Calculated properties

formula & space group & theory & result \\
\hline
YTiPt & P4/nmm, no. 129 & rSCAN & formation energy from the elements -0.93 eV per atom \\
Sn2HfGeN4 & Cm, no. 8 & r²SCAN+D3(BJ)-ATM & static dielectric constant κ 20.4 \\